According to DFT-PBEsol, pseudobrookite magnesium dititanate (+2% biaxial strain in the (100) plane, other dimensions held) (remark: doubtful) has a hole eff. mass (directional harmonic avg.) of 1.124 m0.

At the DFT-PBE level, cubic perovskite barium titanate (remark: doubtful) shows a hole eff. mass (directional harmonic avg.) of 1.169 m0.

According to DFT (LDA), lithium metathioborate (space group #156) (+2% uniaxial strain along [0001]) has a hole eff. mass (directional harmonic avg.) of 0.865 m0, a strain energy per atom of 2.037 meV atom⁻¹ and a tension-positive uniaxial stress of 2.374 GPa.

According to vdW-DF2, Ga4TeSeS2 (space group P3m1) (-0.8% biaxial strain in the (0001) plane) (remark: doubtful: the gap is so narrow that the bands may be inverted) has a hole eff. mass (directional harmonic avg.) of 0.248 m0.

At the GFN1-xTB (tight binding) level, rutile titanium dioxide (-3% biaxial strain in the (001) plane) shows a hole eff. mass (directional harmonic avg.) of 0.788 m0, a strain energy per atom of 14.09 meV atom⁻¹ and an average in-plane stress (tensile positive) of -8.673 GPa. When unstrained TiO2 (anatase, I41/amd) is measured, the hole mass is 0.8 m_e (298 K).

At the GLLB-SC level, BAl3As4 (space group #38) (-1.5% biaxial strain in the (100) plane) shows a hole eff. mass (directional harmonic avg.) of 0.298 m0.

At the r2SCAN+rVV10 level, Ge4Se3Te (space group #6) shows a hole eff. mass (directional harmonic avg.) of 0.370 m0.

According to DFT-PBEsol, Zn5SSe3Te (space group #44) (+3% biaxial strain in the (001) plane, other dimensions held) has a hole eff. mass (directional harmonic avg.) of 0.223 m0, a strain energy per atom of 16.21 meV atom⁻¹ and an average in-plane stress (tensile positive) of 3.717 GPa.

At the DFT-PBEsol level, SrCaTi2O6 (space group #225) shows a hole eff. mass (directional harmonic avg.) of 1.117 m0.

According to DFT-PBEsol, Ba2SrTi3O9 (space group #6) (-2.4% biaxial strain in the (001) plane) has a hole eff. mass (directional harmonic avg.) of 1.229 m0, a strain energy per atom of 11.79 meV atom⁻¹ and an average in-plane stress (tensile positive) of -6.723 GPa.

According to optB88-vdW, CdPbSe2 (space group #156) (remark: doubtful) has a hole eff. mass (directional harmonic avg.) of 0.612 m0.

According to DFT-PBEsol, W2MoO9 (space group Cmmm) (+1% biaxial strain in the (001) plane) (remark: doubtful: the gap is so narrow that the bands may be inverted) has a hole eff. mass (directional harmonic avg.) of 1.868 m0.

According to DFT-PBE, ScInN2 (space group #166) (remark: doubtful) has a hole eff. mass (directional harmonic avg.) of 0.422 m0.

At the DFT-PBE level, Cs2SnCdI6 (space group #83) (+0.75% biaxial strain in the (100) plane) shows a hole eff. mass (directional harmonic avg.) of 0.328 m0, a strain energy per atom of 0.364 meV atom⁻¹ and an average in-plane stress (tensile positive) of 0.182 GPa.

At the DFT-PBE level, CdAlInTe4 (space group #82) shows a hole eff. mass (directional harmonic avg.) of 0.284 m0.

At the DFT-r2SCAN level, Cd6ZnSeTe6 (space group #8) shows a hole eff. mass (directional harmonic avg.) of 0.211 m0.